Calculated properties

r2SCAN+rVV10 run on supported Pt_4 cluster on a single layer of MoTe2, lowest heaped or upright form finished: min. d(Pt–Pt), intracluster = 2.57 Å, d_min to surface Te = 2.54 Å, net atomic charge summed over the cluster, Bader method = -1.42 e, cluster net spin magnetic moment from Hirshfeld analysis = 0.0 μ_B, E_adh, frozen free-cluster reference (positive = bound) = 8.27 eV